{"formula": "wurtzite AlN", "case": "O_N–Zr_Al pair, charge +1, spin 1/2, about Cs symmetry, nucleus: Al with 4 N at 1.86 to 1.90 Å, 3.19 Å from the atom with the most spin, mean of 2 alike", "xc": "HSE", "remark": "the isotropic part lacks core polarization", "smallest-magnitude principal component of A(²⁷Al) [MHz]": 13.6, "intermediate-magnitude principal value of the ²⁷Al hyperfine tensor [MHz]": 14.2, "²⁷Al principal hyperfine constant Aii (largest in magnitude) [MHz]": 17.5}
{"formula": "alpha-Al2O3", "sg": "R-3c", "case": "Zn_Al–V_O pair, charge 0, spin 1/2, about C1 symmetry, nucleus: Al with 5 O at 1.83 to 1.95 Å, 3.09 Å from the atom with the most spin", "xc": "HSE", "remark": "the isotropic part lacks core polarization", "smallest-magnitude principal component of A(²⁷Al) [MHz]": 122, "intermediate-magnitude principal value of the ²⁷Al hyperfine tensor [MHz]": 122, "²⁷Al principal hyperfine constant Aii (largest in magnitude) [MHz]": 160}